1. a bilayer of MoSiGeN4 (N-Si-N-Mo-N-Ge-N from the bottom) on WSi2N4 in AbBcBbA CbBaBbC stacking, sites lettered from the bottom, anions in capitals, strained to a common lattice: optB86b-vdW (remark: not checked against measurements) E − E(AbBcBbA BaAcAaB) 42.88 meV per unit cell, interlayer distance between facing atomic planes 3.118 Å, electrostatic potential jump from the vacuum below to the vacuum above -566.3 mV, interlayer shear mode frequency in the rigid-layer approximation 8.1 1/cm, interlayer breathing mode of rigid layers 26.9 1/cm